Calculated properties

Q: What does r²SCAN give for the (v_N–v_B) defect complex in BN in F-43m (charge -2, atom: B with 4 N at 1.47 to 1.62 Å, 2.5 Å from the defect) (remark: the vacancy's electrons may be shared out unevenly)?
A: The ground-state Bader charge of B is 2.20 e and the defect-induced change in the Bader charge on boron is 0.01 e.